Mn3PtCo2Sb3 (space group P3m1)
functional: PET-OMat-S (machine-learned potential)
softest optical mode frequency at q = 0 (negative if unstable): 61.85 cm-1

indium monotelluride-II
functional: GGA-PBE
mean density of states in a window of roughly ±0.2 eV centred on E_F: 0.506 states/eV per atom

Ge2BiAsTe5 (space group P3m1), P3m1 order with 10% unlike pairs
functional: rev-vdW-DF2
formation energy per atom: -0.09 eV per atom

IrFeVGe (space group F-43m)
functional: GGA-PBE
remark: not the ground state; doubtful
spin polarisation in the vicinity of the Fermi level: 58.49 %

FeB-type TiSi (space group Pnma), +2% uniaxial strain along [010]
functional: GGA-PBEsol
mean density of states in a window of roughly ±0.2 eV centred on E_F: 0.278 states/eV per atom

ReNi2Si (space group Fm-3m)
functional: GGA-PBEsol
softest optical mode frequency at q = 0 (negative if unstable): 163.4 cm-1

copper dialuminide (space group I4/mmm)
functional: PET-OMat-S (machine-learned potential)
C11: 143.1 GPa
C12: 97.68 GPa
C13: 60.57 GPa
C33: 171.4 GPa
C44: -6.08 GPa

Ga5P3Sb2 (space group R3m)
functional: PET-OMat-S (machine-learned potential)
G_H: 33.58 GPa
polycrystalline Young's modulus (Hill): 84.22 GPa
C11: 103.9 GPa
C12: 31.92 GPa
C13: 31.31 GPa
C33: 117.5 GPa